DFT results

| Formula | Symmetry | Functional | Formation energy per atom [eV atom⁻¹] | measured |
|---|---|---|---|---|
| LaNiCd | P-62m | DFT (PBEsol) | -0.33 | - |
| BeCdGe2P4 | I-4 | r2SCAN meta-GGA | -0.21 | - |
| ordered ZnSe0.5S0.5 | P-4m2 | HSE06+D3 | -0.89 | - |
| L10-ordered FeAu | - | r2SCAN meta-GGA | 0.11 | - |
| Ti3S4 | C2/m | r2SCAN meta-GGA | -1.63 | - |
| Mg2Al2Te2S3 | P-3m1 | r2SCAN meta-GGA | -1.16 | - |
| CdInAlS4 | I-4 | r2SCAN meta-GGA | -0.96 | - |
| CaMg2Bi2 | P-3m1 | r2SCAN meta-GGA | -0.71 | - |
| Zr5In3Ga | P6_3/mcm | r2SCAN meta-GGA | -0.48 | - |
| Fe4Ir | R-3m | r2SCAN meta-GGA | -0.13 | - |
| wurtzite CdS | P63mc | r2SCAN+rVV10 | -0.79 | formation enthalpy = -149.4 kJ/mol, or -0.7742 eV/atom (hexagonal, 298 K) |
| černýite (CCdTS) | - | r2SCAN meta-GGA | -0.53 | - |
| ErVO4 | I41/amd | r2SCAN meta-GGA | -3.32 | - |
| Zr4C3N | R-3m | r2SCAN meta-GGA | -1.28 | - |
| MoGe | P2_13 | r2SCAN meta-GGA | -0.07 | - |
| Ti3Ge | I-4 | r2SCAN meta-GGA | -0.49 | - |